DFT results

We ran DFT (r2SCAN) on FeNi2GaN [P4/mmm] and found that its shortest Ni–N bond length is 1.88 Å, its shortest Fe–N bond length is 1.89 Å and its shortest Fe–Ga bond length is 2.66 Å.
We ran r²SCAN+rVV10 on Na2Mn2USe6 [C2/m] and found that its shortest Mn–Se bond length is 2.60 Å, its shortest U–Se bond length is 2.73 Å and its shortest Na–Se bond length is 2.92 Å.
We ran DFT (r2SCAN) on TiCo4Zn3 [I4/mmm] and found that its shortest Co–Zn bond length is 2.48 Å and its shortest Ti–Co bond length is 2.52 Å.
When LiPdRhO4 [Imma] is calculated with DFT (r2SCAN), the shortest Li–O bond length is 2.00 Å, the shortest Pd–O bond length is 2.01 Å and the shortest Rh–O bond length is 2.04 Å.